First-principles data

crystal, symmetry, case, method, remark, result
Nd6 Se8 Th1, #225, -, DFT (r2SCAN), -, bulk modulus 67 GPa
Cu3 Li1 S7 Si2 Zn1, #9, -, DFT (r2SCAN), -, net moment 0.00 μB/atom
Al2 H9 Na3 (101̄0) surface, #176, -, band alignment in G0W0 (on r2SCAN's bands), about 1.6 eV more on a face of like energy, ionisation energy by G0W0 at the most stable face 6.13 eV; electron affinity by G0W0 at the most stable face 0.57 eV
Cs10Ag5MnTa4Te20, Fddd, -, r2SCAN+rVV10, -, energy of formation -0.76 eV/atom
Ti3Te7, Pmmn, -, r2SCAN+D4, -, density 6.03 g/cm³; states at Fermi level 0.38 per eV per atom
Ga9 K7 S16, #1, -, r2SCAN+rVV10, -, energy of formation -1.16 eV/atom
molybdenum mononitride (101̄1) surface, #194, -, DFT (r2SCAN), -, surface energy 2.14 J/m2
Ga2 S3 Te1 Zn1 (010) surface, #1, -, DFT (r2SCAN), -, surface energy 0.49 J/m2
B4 C15 Hf1 Ta16, #164, -, DFT (r2SCAN), -, bulk modulus 330 GPa
Fe1 P1 Sc1, #189, -, DFT (r2SCAN), -, net moment 0.16 μB/atom
Cr3 N1 Sn1, #115, -, DFT (r2SCAN), -, energy of formation -0.24 eV/atom
Be12 Cd3 Po1 Te14, #44, -, DFT (r2SCAN), -, bulk modulus 54 GPa
calcite-type aluminum orthoborate, #167, -, r2SCAN+rVV10, -, density 3.62 g/cm³; energy above competing phases -21 meV/atom; cohesive energy 6.73 eV/atom
tolovkite (IrSbS), -, -, r2SCAN+rVV10, -, energy of formation -0.60 eV/atom
La8 O48 Ru1 Sb7 Sn1 Ti7, #149, -, DFT (r2SCAN), the magnetic order is undecided, largest atomic moment 1.58 μB; magnetisation 0.04 T; lead of parallel spins over the best other order 0.0 meV per magnetic atom
Bi1 Hg1 I1 Zn1, #51, -, HSE06+D3, -, energy of formation -0.13 eV/atom
Al2 Mg13 O16, #166, -, DFT (r2SCAN), -, shear modulus 123 GPa; Young's modulus 296 GPa
B1 P1 Ti2, #194, -, DFT (r2SCAN), -, density 4.24 g/cm³; energy above competing phases 289 meV/atom; cohesive energy 5.66 eV/atom; states at Fermi level 0.30 per eV per atom
Al1 Sb1 Te1 Zn1, #160, -, HSE06+D3, -, energy of formation -0.34 eV/atom
Cd1 Ge1 In2 N4, #111, -, r2SCAN+rVV10, -, net moment 0.00 μB/atom
strontium disulfate, #205, -, DFT (r2SCAN), -, energy of formation -1.86 eV/atom
germanium disulfide, #137, H at an interstitial site, "r2SCAN+rVV10, against HSE06's band edges", -, "defect's donor level, below the conduction-band bottom 0.63 eV; defect's deepest level, from the nearer band edge 0.63 eV; formation energy of interstitial H⁺ at the valence-band top -0.02 eV"
Nb6AlPb, P4/nmm, -, DFT (r2SCAN), -, net moment 0.00 μB/atom
Ba6 Ga2 Ir1, #189, -, DFT (r2SCAN), -, largest atomic moment 0.24 μB; magnetisation 0.00 T; size of the spin polarisation at Fermi level 0.00 %; lead of parallel spins over the best other order -4 meV per magnetic atom